GaMgPd(100) surface in I4mm, 8.1 Å film by PBEsol → surface energy 1.39 J/m²
NaO (disodium peroxide) in Immm, (100) slab, 12.5 Å film by r2SCAN → surface energy 0.73 J/m²
Ca2O3Zn(100) surface in Immm, 9.7 Å film by MACE-MPA-0 (machine-learned potential) → surface energy 1.33 J/m²
Sc2HfPd3Ge3 in Amm2, (010) surface, 17.4 Å film by HSEsol (remark: doubtful: it includes the strain energy of another functional's geometry) → surface energy 1.94 J/m²
MgIn2Se4 (magnesium indium selenide) in I-42m, (101) slab, 20.7 Å film by r2SCAN → surface energy 0.49 J/m²
BaCa3Pd(100) surface in I4mm, 11.4 Å film by rVV10 (remark: doubtful: it includes the strain energy of another functional's geometry) → surface energy 0.54 J/m²
Co5Cr(100) surface in C2/m, 7.3 Å film by MACE-MPA-0 (machine-learned potential) → surface energy 2.58 J/m²
ScSe2Y(11-20) surface in R3m, 9.6 Å film by HSE06 (remark: doubtful: it includes the strain energy of another functional's geometry) → surface energy 0.98 J/m²
SnTi5(100) surface in Cmmm, 8.0 Å film by SOGGA (remark: doubtful: it includes the strain energy of another functional's geometry) → surface energy 1.94 J/m²
ordered Hf0.5Ti0.5N(11-20) surface in R-3m, 6.2 Å film by r2SCAN+SOC (remark: doubtful: it includes the strain energy of another functional's geometry) → surface energy 3.00 J/m²
LaRhNP in P4/nmm, (100) surface, 3.9 Å film by PBEsol → surface energy 1.34 J/m²
BaLaPd2Sb2(11-20) surface in P-3m1, 4.6 Å film by r2SCAN+SOC (remark: doubtful: it includes the strain energy of another functional's geometry) → surface energy 0.90 J/m²
Mg2Y3Au3Zn in Amm2, (010) surface, 6.5 Å film by optB88-vdW (remark: doubtful: it includes the strain energy of another functional's geometry) → surface energy 1.53 J/m²
Ag3Mg4Rh2(10-10) surface in P-3m1, 15.4 Å film by mBEEF (remark: doubtful: it includes the strain energy of another functional's geometry) → surface energy 1.40 J/m²
Al5Co2Ni2Pt(101) surface in P4/mmm, 8.3 Å film by PBEsol → surface energy 2.51 J/m²
barite (barium sulphate), (001) slab, 10.7 Å film by r2SCAN+D3(BJ)-ATM → surface energy 0.50 J/m²
Nb3Mo2Ru in Cmmm, (010) surface, 6.7 Å film by HSE06 (remark: doubtful: it includes the strain energy of another functional's geometry) → surface energy 2.92 J/m²
Y3Pt2AgIn3 in P-62m, (10-10) surface, 13.3 Å film by WC (remark: doubtful: it includes the strain energy of another functional's geometry) → surface energy 1.47 J/m²
CaCO3 (calcium carbonate) in P-1, (001) slab, 6.2 Å film by PBEsol → surface energy 0.35 J/m² [lab value: CaCO3 (R-3c): surface energy = 0.23 J/m² (single crystal, 298 K)]
YB2C in Pbam, (010) surface, 3.4 Å film by MS-PBEl (remark: doubtful: it includes the strain energy of another functional's geometry) → surface energy 2.37 J/m²
NSZr4(100) surface in I41md, 7.9 Å film by r2SCAN → surface energy 1.64 J/m²
Al4Ti2Y(100) surface in I4/mmm, 10.3 Å film by PET-OMat-S (machine-learned potential) → surface energy 1.63 J/m²
BiIrO4(001) surface in P21/c, 11.0 Å film by PBEsol → surface energy 0.81 J/m²
AgCaLaTe3(010) surface in P21/m, 6.5 Å film by HISS+SOC (remark: doubtful: it includes the strain energy of another functional's geometry) → surface energy 0.72 J/m²